Calculated properties

ordered Hg0.5Zn0.5S in I-42d, no. 122
functional: DFT-r2SCAN
high-frequency dielectric constant ε_∞ (r2SCAN): 7.03

ordered In0.25Ga1.75O3 in P-1, no. 2
functional: DFT-r2SCAN
high-frequency dielectric constant ε_∞ (r2SCAN): 3.81

Rb2UO4 in I4/mmm, no. 139
functional: DFT-r2SCAN
high-frequency dielectric constant ε_∞ (r2SCAN): 3.62

KLi2PSe4 in I-42m, no. 121
functional: DFT-r2SCAN
high-frequency dielectric constant ε_∞ (r2SCAN): 4.59

SrAs2O6 in P-31m
functional: DFT-r2SCAN
high-frequency dielectric constant ε_∞ (r2SCAN): 3.26

pre-perovskite PbTiO3 in I4/m
functional: DFT-r2SCAN
high-frequency dielectric constant ε_∞ (r2SCAN): 5.23
measured: PbTiO3 (P4mm): electronic permittivity 6.25

rock-salt SrO in Fm-3m
functional: DFT-r2SCAN
high-frequency dielectric constant ε_∞ (r2SCAN): 3.52
measured: electronic permittivity 3.3 (rock salt)

La3GaO6 in Cmc2_1, no. 36
functional: DFT-r2SCAN
high-frequency dielectric constant ε_∞ (r2SCAN): 4.02

ZnIn2SnO6 in R3, no. 146
functional: DFT-r2SCAN
high-frequency dielectric constant ε_∞ (r2SCAN): 4.37

MgP4 in P21/c
functional: DFT-r2SCAN
high-frequency dielectric constant ε_∞ (r2SCAN): 9.12

Hg2Mo2O7 in P-1, no. 2
functional: DFT-r2SCAN
high-frequency dielectric constant ε_∞ (r2SCAN): 5.40

K6ZnSe4 in P63mc
functional: DFT-r2SCAN
high-frequency dielectric constant ε_∞ (r2SCAN): 3.65

GeSiS3 in P21/c
functional: DFT-r2SCAN
high-frequency dielectric constant ε_∞ (r2SCAN): 5.85

CuAuGa2O4 in P-6m2, no. 187
functional: DFT-r2SCAN
high-frequency dielectric constant ε_∞ (r2SCAN): 6.48

kukharenkoite-(La) (Ba2La(CO3)3F)
functional: DFT-r2SCAN
high-frequency dielectric constant ε_∞ (r2SCAN): 2.93

Al2GeS in I-42d, no. 122
functional: DFT-r2SCAN
high-frequency dielectric constant ε_∞ (r2SCAN): 8.91

ordered Hf0.25Zr0.75O2 in P1, no. 1
functional: DFT-r2SCAN
high-frequency dielectric constant ε_∞ (r2SCAN): 4.78

ordered AgInSe0.5S1.5 in C2, no. 5
functional: DFT-r2SCAN
high-frequency dielectric constant ε_∞ (r2SCAN): 7.00

cubic double perovskite Sr2AlTaO6
functional: DFT-r2SCAN
high-frequency dielectric constant ε_∞ (r2SCAN): 4.02

InAsS3 in Cmc2_1, no. 36
functional: DFT-r2SCAN
high-frequency dielectric constant ε_∞ (r2SCAN): 9.16

ZrMo2O8 in Pmn21
functional: DFT-r2SCAN
high-frequency dielectric constant ε_∞ (r2SCAN): 3.46

KTl(CN)4 in I4_1/a, no. 88
functional: DFT-r2SCAN
high-frequency dielectric constant ε_∞ (r2SCAN): 2.41

ordered Sr0.5Ca0.5O2 in P4/mmm, no. 123
functional: DFT-r2SCAN
high-frequency dielectric constant ε_∞ (r2SCAN): 3.16

ordered AlSb0.5As0.5 in I-42d, no. 122
functional: DFT-r2SCAN
high-frequency dielectric constant ε_∞ (r2SCAN): 9.37

Zn3WN4 in Pmn2_1, no. 31
functional: DFT-r2SCAN
high-frequency dielectric constant ε_∞ (r2SCAN): 6.34

HfSe2S in P21/m
functional: DFT-r2SCAN
high-frequency dielectric constant ε_∞ (r2SCAN): 10.68

Al31Si16SbTe16 in P2, no. 3
functional: DFT-r2SCAN
high-frequency dielectric constant ε_∞ (r2SCAN): 10.47

zircon-type ErAsO4
functional: DFT-r2SCAN
high-frequency dielectric constant ε_∞ (r2SCAN): 3.36

CdInAsS in R3m, no. 160
functional: DFT-r2SCAN
high-frequency dielectric constant ε_∞ (r2SCAN): 8.55

Y3ScO6 in R-3, no. 148
functional: DFT-r2SCAN
high-frequency dielectric constant ε_∞ (r2SCAN): 3.86

ordered Mg0.4Cd0.2Zn0.4S in Cm, no. 8
functional: DFT-r2SCAN
high-frequency dielectric constant ε_∞ (r2SCAN): 4.67

RhSbTe in P213
functional: DFT-r2SCAN
high-frequency dielectric constant ε_∞ (r2SCAN): 22.98